DFT results

compound; case; method; remark; result
Me2AlCl on bare Cu(111); molecularly adsorbed at 1.14 per nm²; vdW-DF2; the same calculation in r2SCAN+rVV10 missed its lab check; adsorption energy (against half a free [AlMe2Cl]2 molecule) 0.02 eV
AlCl₃ on clean InAs(110); molecularly adsorbed at 0.64 per nm²; RPBE-D3//r2SCAN+rVV10; the same calculation in r2SCAN+rVV10 missed its lab check; adsorption energy (against half a free Al2Cl6 molecule) -1.24 eV
AlCl₃(ads) on clean Ru(0001); molecularly adsorbed at 0.99 per nm²; r2SCAN+rVV10; "this method missed its lab check; at best metastable, as a reacted form is lower in r2SCAN+rVV10"; adsorption energy (against half a free Al2Cl6 molecule) -1.94 eV
AlCl3 adsorbed on TiN(111), with a full layer of O in the places of the next N, and H on one O in three; coverage 1.08 per nm², intact; r2SCAN+rVV10 in VASP; "not checked against measurements; an idealized termination"; adsorption energy (against half a free Al2Cl6 molecule) -1.85 eV
AlCl₃ precursor or gas species adsorbed on hydroxylated anatase TiO₂(001), terminal OH site density 4.7/nm²; molecularly adsorbed at 0.78 per nm²; rev-vdW-DF2//r2SCAN+rVV10; "not checked against measurements; the real surface's reconstruction is left out"; adsorption energy (against half a free Al2Cl6 molecule) -1.37 eV
bare InP(110); reaction As2(g) → As2* (adsorption of a growth species), 1.47 nm² simulation cell; RPBE//r2SCAN+rVV10; not checked against measurements; adsorption energy (negative if bound) -0.55 eV
AlMe3 adsorbed on bare α-MoO3(010); coverage 0.77 per nm², intact; HSE06-D3//r2SCAN+rVV10; "not checked against measurements; the gap nearly closes, so it's sensitive to the cell and method; at best metastable, as a reacted form is lower in r2SCAN+rVV10"; adsorption energy (against half a free Al2Me6 molecule) -0.15 eV
one Ar atom on free-standing graphene with a six-atom hole (one ring) whose 6 rim atoms are replaced by O; -; HSE06-D3(BJ) on r2SCAN+rVV10 geometries; r2SCAN+rVV10 missed its lab check on the few such cases measured; adsorption energy (in its physisorption well, negative if bound) -0.109 eV
AlCl3 adsorbed on Si0.5Ge0.5(100)-(2×1), with one Cl on each dimer atom; coverage 0.82 per nm², intact; RPBE-D3//r2SCAN+rVV10; "not checked against measurements; one random arrangement of the alloy"; adsorption energy (against half a free Al2Cl6 molecule) 0.16 eV
AlMe2Cl adsorbed on fluorinated wurtzite ZnO(0001), with 5.6 bridging F per nm²; coverage 0.92 per nm², intact; RPBE-D3//r2SCAN+rVV10; "not checked against measurements; the slab has an unscreened polarization field; at best metastable, as a reacted form is lower in r2SCAN+rVV10; a bond of the surface opens"; adsorption energy (against half a free [AlMe2Cl]2 molecule) -1.64 eV
single HF molecule on freestanding monolayer h-BN with a pore formed by removing one N atom and its three neighbors and replacing the 6 edge atoms with O; -; RPBE-D3(0) on r2SCAN+rVV10 geometries; r2SCAN+rVV10 missed its lab check on the few such cases measured; adsorption energy (in its physisorption well, negative if bound) -0.390 eV
P adatom on Rh(110); phosphorus coverage of 1.6 nm⁻², most stable position; rev-vdW-DF2; this method missed its lab check on pure metals; adsorption energy (P taken from gaseous PH3 minus 3/2 H2, negative if exothermic) -2.74 eV
AlMe2Cl adsorbed on GaN(10-10), with one F on each top Ga and one H on each top N; coverage 1.01 per nm², intact; HSE06-D3//r2SCAN+rVV10; "not checked against measurements; at best metastable, as a reacted form is lower in r2SCAN+rVV10"; adsorption energy (against half a free [AlMe2Cl]2 molecule) -0.72 eV
one He atom on free-standing graphene with a 21.8° tilt boundary of pentagons and heptagons; -; HSE06-D3(BJ) on r2SCAN+rVV10 geometries; r2SCAN+rVV10 missed its lab check on the few such cases measured; adsorption energy (in its physisorption well, negative if bound) -0.018 eV
Si/RhAl(110) (Al–Rh-terminated surface); silicon coverage of 1.3 nm⁻², most stable position; rev-vdW-DF2; this method missed its lab check on pure metals; adsorption energy (Si taken from solid Si, negative if exothermic) -0.08 eV
AlMe2Cl adsorbed on hydroxylated tetragonal SrTiO3(001), SrO-ended, with 3.3 OH that bridge two Sr and 3.3 lattice OH per nm²; molecularly adsorbed at 0.83 per nm²; HSE06-D3//r2SCAN+rVV10; "not checked against measurements; partly dissociated, with a bond stretched by over 18%; the real surface's reconstruction is left out; the surface is metastable, as it has a lower form"; adsorption energy (against half a free [AlMe2Cl]2 molecule) -2.62 eV
one Ar atom on free-standing pristine monolayer 1H-WS2; -; rev-vdW-DF2 on r2SCAN+rVV10 geometries; r2SCAN+rVV10 missed its lab check on the few such cases measured; adsorption energy (in its physisorption well, negative if bound) -0.098 eV
AlMe3 adsorbed on Ge(100)-(2×1), with one H on each dimer atom; coverage 0.78 per nm², intact; HSE06-D3//r2SCAN+rVV10; not checked against measurements; adsorption energy (against half a free Al2Me6 molecule) -0.18 eV
bare AlN (112̄0) surface; reaction GaH(g) → GaH* (adsorption of a growth species), computational cell spanning 1.07 nm^2; r2SCAN+rVV10; not checked against measurements; adsorption energy (negative if bound) -2.80 eV
bare GaAs(110); reaction As2(g) → As2* (adsorption of a growth species), 1.35 nm² simulation cell; rev-vdW-DF2//r2SCAN+rVV10; not checked against measurements; adsorption energy (negative if bound) -1.19 eV
AlMe3 adsorbed on Si(100)-(2×1), with one Cl on each dimer atom; coverage 0.85 per nm², intact; r2SCAN+rVV10; "not checked against measurements; at best metastable, as a reacted form is lower in r2SCAN+rVV10"; adsorption energy (against half a free Al2Me6 molecule) 0.18 eV
one H2O molecule on free-standing pristine monolayer InSe; -; rev-vdW-DF2 on r2SCAN+rVV10 geometries; r2SCAN+rVV10 missed its lab check on the few such cases measured; adsorption energy (in its physisorption well, negative if bound) -0.134 eV
Si adatom on Pd(100); silicon coverage of 1.6 nm⁻², most stable position; rev-vdW-DF2; this method missed its lab check on pure metals; adsorption energy (Si taken from solid Si, negative if exothermic) -2.28 eV
single HF molecule on freestanding graphene with a pore formed by removing two fused rings (ten carbons) and capping each of the 8 edge atoms with one H; -; HSE06-D3(BJ) on r2SCAN+rVV10 geometries; r2SCAN+rVV10 missed its lab check on the few such cases measured; adsorption energy (in its physisorption well, negative if bound) -0.184 eV
adsorbed F atom on Mo₃Si(110) with Si termination; fluorine coverage of 1.5 nm⁻², most stable position; r2SCAN+rVV10 on rescaled rev-vdW-DF2 geometries; the same calculation in rev-vdW-DF2 missed its lab check on pure metals; adsorption energy (F taken from gaseous HF minus ½ H2, negative if exothermic) -1.22 eV
atomic H on the Si-terminated MnP-type RhSi(011) surface; axes b < a < c, 1.3 H atoms/nm², most stable site; BEEF-vdW on rescaled rev-vdW-DF2 geometries; the same calculation in rev-vdW-DF2 missed its lab check on pure metals; adsorption energy (H taken from gaseous ½ H2, negative if exothermic) -0.05 eV
AlCl₃ on clean GaSb(110); molecularly adsorbed at 0.63 per nm²; ωB97M-V//r2SCAN+rVV10; the same calculation in r2SCAN+rVV10 missed its lab check; adsorption energy (against half a free Al2Cl6 molecule) -1.19 eV
AlMe3 adsorbed on β-Si3N4(0001) with 6.0 NH2 and 6.0 NH per nm²; molecularly adsorbed at 0.67 per nm²; HSE06-D3//r2SCAN+rVV10; not checked against measurements; adsorption energy (against half a free Al2Me6 molecule) -1.04 eV
AlCl3 adsorbed on a free monolayer of MoS2; coverage 0.72 per nm², intact; r2SCAN+rVV10; not checked against measurements; adsorption energy (against half a free Al2Cl6 molecule) -0.03 eV
one Ne atom on free-standing graphene with a six-atom hole (one ring) whose 6 rim atoms each carry one H; -; rev-vdW-DF2 on r2SCAN+rVV10 geometries; r2SCAN+rVV10 missed its lab check on the few such cases measured; adsorption energy (in its physisorption well, negative if bound) -0.041 eV
AlCl₃ on clean ZrN(100); molecularly adsorbed at 0.73 per nm²; r2SCAN+rVV10; this method missed its lab check; adsorption energy (against half a free Al2Cl6 molecule) -2.93 eV
AlMe2Cl adsorbed on hydroxylated MgO(111), with 13.1 bridging OH per nm²; molecularly adsorbed at 1.09 per nm²; r2SCAN+rVV10; not checked against measurements; adsorption energy (against half a free [AlMe2Cl]2 molecule) -1.34 eV